First-principles data

Nb4Se3S3 in Pm was studied in r2SCAN meta-GGA, where its mean distance from Nb to its 6 nearest neighbours equals 2.608 Å. TaNb3As2P2 in Cm was studied in r2SCAN meta-GGA, where its mean distance from Nb to its 6 nearest neighbours equals 2.584 Å and its mean distance from Ta to its 6 nearest neighbours equals 2.578 Å.